PBEsol+U run on plutonium oxybromide (P4/nmm), (100) facet, slab thickness = 10.1 Å (remark: doubtful: the run may have ended in a false, metastable or unconverged electronic or spin state) finished: electron affinity = 3.39 eV
PET-OMat-S (machine-learned potential) run on neptunium tribromide (P63/m), (0001) facet, slab thickness = 8.7 Å finished: surface energy = 0.00 J m⁻²
DFT (PBEsol) run on BiMnSe3 (P21/m), (010) facet, slab thickness = 7.3 Å finished: magnetic moment per atom = 0.58 μB per atom
r2SCAN+SOC run on NbCuAl (I4mm), neutral Cu_Nb, 27-atom supercell finished: density of states N(E) averaged over approximately E_F ± 0.4 eV = 0.406 states/eV per atom
DFT (PBEsol) run on La3Cu (P4/mmm), (110) facet, slab thickness = 10.3 Å finished: density of states N(E) averaged over approximately E_F ± 0.2 eV = 1.272 states/eV per atom
DFT (PBEsol) run on Pt2Au13 (P-1), neutral V_Au (site 4 of 7), 30-atom supercell finished: density of states N(E) averaged over approximately E_F ± 0.4 eV = 0.330 states/eV per atom
HSE06 hybrid DFT run on half-Heusler lithium zinc arsenide, neutral V_As, 48-atom supercell finished: theoretical energy of the lowest unoccupied state relative to the highest occupied state = 0.000 eV, highest spin moment of any atom = 0.049 μB
DFT (PBEsol) run on Mg2YAu (Cmcm) finished: compression modulus = 65 GPa